Simulation summary

Compound & Space group & Method & Shear elastic modulus [GPa] & Young's modulus [GPa] \\
\hline
Fe4Ba3Li2As6 & Immm & DFT (r2SCAN) & 31 & 79 \\
AlLiGe2As4 & I-4 & r2SCAN+rVV10 & 34 & 85 \\